Calculated properties

Compound	Symmetry	Case	Theory	Remark	Result
gaseous V(NHMe)4	-	name: tetrakis(methylamido)vanadium	r2SCAN-D4//ωB97X-D3(BJ)	not checked against measurements	vertical ionization energy 6.52 eV; adiabatic ionization potential 5.83 eV; adiabatic electron affinity 0.09 eV; first VDE of the corresponding monoanion 0.58 eV
amorphous In-Zn-O with In:Zn = 1:3	-	O atom (bonded to 1 In and 3 Zn at 1.98 to 2.28 Å), defect-free, melt-quenched sample 6	r2SCAN with semicore states	such values missed their lab check; a learned potential made the glass	NQCC C_Q for ¹⁷O 2.25 MHz
shorted Hf0.5Zr0.5O2-based FeCAP (Pca21 phase, (111) orientation) with Ir(111) electrodes	-	6 cation planes thick, ordered alloy, fcc Ir strained to fit the film, abrupt single-domain model, polarization counted from cubic fluorite, with 1/2 O added for each outermost cation at its top interface, polarized away from the top interface	PBEsol on r2SCAN+rVV10 geometries	not checked against measurements; includes any change in the interface's reconstruction	O insertion energy at the stoichiometric interface (μO from O2 at 0 K, no correction applied) -1.31 eV per O added
the reaction SiI2N(C(CH3)(NCH(CH3)2))(CH(CH3)2)* → SiIN(C(CH3)(NCH(CH3)2))(CH(CH3)2)* + I* on Co/Si-terminated CoSi(100)	-	-	optB88-vdW//rev-vdW-DF2	the same calculation in rev-vdW-DF2 missed its lab check; close to its periodic image, so may depend on the cell's size	activation barrier relative to the adsorbed reactant 0.13 eV
near-interfacial V_O defect with one N atom added, a-ZrO2 on a-Al2O3	-	z = 0.1 Å into amorphous Al2O3, with z = 0 at interface 1	DFT-HSE06	one site in one model	M_tot (spin) for charge state +3 2 μ_B; closest-neighbor bond length of the N atom, to O, charge state +3 1.247 Å; atomic charge of N in the intrinsic atomic orbital basis, charge state +3 -0.07 e; highest Hirshfeld atomic spin density, on N, q = +3 1.13 μ_B
P21/c Hf0.5Zr0.5O2 with 3.12% of the cations replaced by Si and 3.12% by Ce	-	zero pressure, one Hf15Zr15SiCeO64 SQS	r2SCAN+rVV10	-	crystallographic density 7.764 g/cm^3; effective polar phonon frequency ω_eff 347 cm^-1
MoF6* dissociation to MoF5* + F* over F-precovered (7.3 nm⁻²), Si-terminated tetragonal MoSi2(112)	-	1.24 nm² of surface per periodic cell	harmonic transition-state theory on optB88-vdW//rev-vdW-DF2	the same calculation in rev-vdW-DF2 missed its lab check on clean surfaces' barriers; the surface itself rearranges; the layer rearranges into a higher form than its reference, and a lower one may exist; may include a further rebuilding of the surface; any barrier to entering the layer is left out; the saddle is mainly another motion than the bond's breaking; may be too fast, as any rise to the separated fragments isn't counted	log₁₀ of the reaction probability per gas-surface collision at 300 °C, without blocking by the layer 0.0
unmodified copper (110)	-	ordered monolayer of the amine C4H11N (R-NH2 → RNH2*, R = butyl), molecules packed at 4.46 per nm², 2 to a cell	BEEF-vdW on rev-vdW-DF2 geometries	not checked against measurements	substrate workfunction (WF) before SAM deposition 4.65 eV
amorphous In-Ga-Zn oxide (In:Ga:Zn = 2:3:1)	-	O atom (bonded to 2 In and 2 Ga; 3.84 Å from the defect) at interstitial H (charge -1; as a hydroxyl; nearest metals In at 2.6 Å, Ga at 2.8 Å, In at 2.9 Å, Ga at 3.0 Å and In at 3.1 Å)	DFT-r2SCAN	such values missed their lab check; a learned potential made the glass; metals trap two of the electrons, and in HSE06 such forms are almost never as stable as charge +1; includes a lasting rearrangement of the glass	NQCC C_Q for ¹⁷O 3.17 MHz; ηQ 0.49
transition state of the gas-phase protolysis NiCp2 + HBr → NiCpBr + CpH	-	on the S = 1 surface	ωB97X-D3(BJ)	-	incipient H–C bond distance 1.87 Å; Mayer bond order of the forming H-C bond 0.12
reaction SiH2(SiH3)-SiH3 + F⁻ (Si-Si cleavage, aqueous, Si cluster model)	-	6 additional explicit H₂O, etchant at 1 mol L⁻¹, associative reaction path	ωB97M-V/C-PCM//B3LYP-D4	this method missed its lab check; the change with temperature is unreliable	log10 of the pseudo-first-order Eyring rate constant per bond in s⁻¹ at 80 °C and 1 mol/L etchant -2.9
otherwise H-covered Si(110)	-	band of the Si-H stretch of SiH bonded to three Si (4 modes per cell) beside the reacting site before the step SiCl4(g) → SiCl3* + Cl* (at two bonded surface atoms (bare Si and bare Si)), 1.3 nm² cell	r2SCAN+rVV10	-	harmonic freq. (intensity-weighted avg.) 2146 cm^-1; anharmonic wavenumber estimated from a Morse potential 2065 cm^-1; harmonic wavenumber with deuterium substituted for hydrogen 1543 cm^-1
interstitial H near the HfO2/Ge(001) interface	-	0.2 Å into the amorphous HfO2 from interface 1, the upper (001) face of Ge against HfO2, bonded to 1 O at charge +1, bonded to 1 O at charge -1	DFT-HSE06	one site in one model; one charge is only metastable; includes a wider rearrangement of the stack; the H stays a proton, with its electrons on the stack's own atoms; its depth differs with its charge; this method missed its lab check; includes rebonding	vertical trap level ET − EV(Ge) for charge 0 → +1 0.09 eV; E_rel (q: 0 → +1, after the vertical transition) 0.72 eV; mass-weighted displacement ΔQ between charge states +1 and 0 33.5 amu^½ Å
gaseous SiF(OSiH3)	-	name: fluoro(siloxo)silicon	binary-encounter-Bethe (BEB) theory on G0W0 levels//ωB97X-D3(BJ)	not checked against measurements	electron kinetic energy at the ionisation cross-section peak (E_peak) 78 eV
polar o-ZrO2 co-doped on the cation sublattice with Y (6.25%) and Nb (6.25%)	-	(001) film, +2% biaxial strain, Zr28Y2Nb2O64 SQS cell, homogeneous polarization switching with polar and spacer layers interchanged	r2SCAN+rVV10	-	saddle-point volume per cation site 35.29 Å³; calculated band gap Eg (at the transition state) 3.69 eV
an O vacancy with added S near the interface of amorphous Al2O3 on amorphous InGaZn4O7	-	0.2 Å into the amorphous Al2O3 from interface 1	DFT-HSE06	one site in one model; shallow levels aren't counted; the passivant doesn't stay bonded at the defect; includes a wider rearrangement of the stack; a more oxidized form may be more stable; a charge that is stable in HSE06 wasn't tried in r2SCAN	energetically favored charge state with the Fermi level at the top of the valence band of amorphous InGaZn4O7 6 e
P21/c Hf0.5Zr0.5O2 with 6.25% of the cations replaced by Ga and 6.25% by P	-	zero pressure, one Hf14Zr14Ga2P2O64 SQS	DFT-PBEsol	not checked against measurements	shortest pseudocubic lattice parameter 5.101 Å; middle pseudocubic lattice parameter 5.140 Å; largest pseudocubic lattice parameter 5.333 Å
a free-standing (100) film of 6 cation layers cut from polar orthorhombic (Pca21) Hf0.5Zr0.5O2	-	polar axis c, Hf and Zr in alternate planes, 1×2 cell, bare, doped with 1 Ta for Hf and 1 N for O per 51 Å² cell, dopants in the outermost cation layer at the face with the lower vacuum level before doping	PBEsol on r2SCAN+rVV10 geometries	the same calculation in r2SCAN+rVV10 missed its lab check; the doped film is only metastable; the doped film is only metastable with the dopants in the middle	E_seg (vs. film center, < 0 favorable) -0.649 eV per Ta
aqueous-phase silicon–nitrogen bond hydrolysis assisted by HF in silicon nitride modeled as the Si(NH2)3-NH2 cluster	-	3 additional explicit H₂O, etchant at 1 mol L⁻¹, associative reaction path	ωB97M-V/C-PCM//B3LYP-D4	this method missed its lab check; the change with temperature is unreliable; another of the molecules may react from a side branch more easily; ωB97M-V's Si-N barriers are far below those from measured etch rates	log10 of the pseudo-first-order Eyring rate constant per bond in s⁻¹ at 80 °C and 1 mol/L etchant 6.2
regular Si-Si bond with 2 added H atoms near the SiO2/Si0.5Ge0.5(001) interface, Si0.5Ge0.5 strained to Si	-	1.6 Å from interface 1 on the Si0.5Ge0.5 side	HISS	one site in one model; one charge is only metastable; the passivant doesn't stay bonded at the defect; the defect moves or rebonds away from this site; its rebonding leaves an atom further out short of a bond; its depth differs with its charge; the same calculation in HSE06 missed its lab check	E(+2/+1) − EV, with EV of Si0.5Ge0.5 -0.36 eV
CHNH2 on the (101) face of Al/Cu-terminated θ-CuAl2	-	-	r2SCAN+rVV10//rev-vdW-DF2	the same calculation in rev-vdW-DF2 missed its lab check	formation energy relative to CH4(g), NH3(g) and H2(g) 1.43 eV
am-Ga2O3	-	O atom (bonded to 3 Ga at 1.86 to 1.90 Å) (the 4th highest in coupling of 4 such), defect-free, melt-quenched sample 7	r2SCAN with semicore states	such values missed their lab check; a learned potential made the glass	NQCC C_Q for ¹⁷O 5.38 MHz
F on O's site in amorphous In-Zn oxide (In:Zn = 2:1)	-	at an O site originally bonded to In at 2.11 Å, In at 2.14 Å, In at 2.16 Å, Zn at 2.39 Å	DFT-r2SCAN	a learned potential made the glass; not checked against measurements; one site in one model	Fermi level, counted upwards from the conduction band minimum, at which the ion takes two electrons and parts into a neutral O vacancy and a distant ion (charge +1) 1.50 eV
wurtzite GaN	P63mc, hexagonal	P_N-Ga_i pair, charge +1, C1 symmetry, local vibrational mode: the 3rd highest of 4 found about its light atoms, in a phonon gap	HSE06 at r2SCAN's lattice	its lab check passed, but had no case like this	harmonic frequency 405 cm^-1
wurtzite AlN	-	C_N-Ti_Al pair, charge -1, spin 1/2, about Cs symmetry, nucleus: Ti with 1 C at 1.93 Å and 3 N at 2.02 to 2.10 Å, part of the defect and with the most spin	DD-PBE0 on HSE06 geometries	not checked against measurements; the sign means little, as η is near 1	nuclear quadrupole coupling constant CQ of ⁴⁷Ti -32.0 MHz
lone Zn ad-atom on W(100)	-	-	DFT-PBEsol	the same calculation in r2SCAN+rVV10 missed its lab check on metal adatoms	adatom binding energy relative to the free atom (negative = bound) -2.422 eV
am-InGaZnO4	-	In atom (bonded to 6 O; 3.53 Å from the defect) at interstitial H (charge -1; as H on metal; nearest metals Zn at 1.6 Å, In at 1.9 Å, Zn at 2.5 Å, Ga at 3.5 Å and Ga at 3.5 Å)	HSE06 on r2SCAN geometries	such values missed their lab check, which had only other elements; a learned potential made the glass; usually not the lowest form at this charge	¹¹⁵In NMR quadrupolar coupling parameter C_Q 239 MHz
SiGe (F-43m) with S on 1.56% of the Ge sites (3.7×10²⁰ cm⁻³)	-	ordered alloy, periodic array of neutral dopants, at the undoped r2SCAN lattice, site symmetry -43m, no spin-orbit coupling	DFT-r2SCAN	not checked against measurements; another form is close in energy, and other methods may prefer it; its carriers are neither clearly free nor bound	calculated average position of the impurity-derived gap band with respect to the valence band top 0.66 eV; calculated offset from the valence band maximum to the bottom of the in-gap dopant band 0.29 eV; calculated high-energy edge of the impurity band in the forbidden gap, measured from the top of the valence band 0.78 eV; occupancy of the in-gap impurity band 95 %; S contribution to the impurity band in the band gap 14 %; contribution from the neighbours of S to the impurity band in the band gap 33 %
BaTiO3 (perovskite, 8 f.u.) with Nd-for-Ba substitution (×2) and Ba vacancy (×1)	-	energetically most favorable arrangement found, stress-free cell (P4mm)	DFT (LDA)	not checked against measurements; 4f levels left out	calculated band gap Eg 1.97 eV
amorphous In-Ga-Zn oxide (In:Ga:Zn = 5:1:3)	-	Zn atom (bonded to 5 O; 3.91 Å from the defect) at two interstitial H from a split H2 (charge 0; as one H on metal and a hydroxyl; the metals nearest to either H are Zn at 1.7 Å, Zn at 2.0 Å, In at 2.5 Å, In at 2.6 Å and In at 2.6 Å)	LAK on r2SCAN geometries	such values missed their lab check; a learned potential made the glass	QCC C_Q for Zn-67 12.5 MHz
Ir(100) with adsorbed CC(C)O	-	-	RPBE//rev-vdW-DF2	the same calculation in rev-vdW-DF2 missed its lab check	formation energy relative to CH4(g), H2O(g) and H2(g) 5.46 eV
isolated Ir adatom on single-layer MoTe2	-	-	r2SCAN+rVV10	-	nearest Te neighbor distance at the minimum-energy binding site 2.48 Å; vertical distance above the outermost atom of the clean surface, at the minimum-energy site 1.10 Å; Bader charge at the most stable site -0.51 e; abs(μ_spin) on the adatom (Hirshfeld, lowest site) 0.46 μ_B